{"formula": "tetragonal ordered Mo0.625W0.375", "sg": "P4/mmm", "xc": "HSE12", "V/N [A^3/atom]": 15.5}
{"formula": "rhombohedral In4BP4Sb", "sg": "R3m", "case": "under 3 GPa pressure", "xc": "r²SCAN", "V/N [A^3/atom]": 23.7}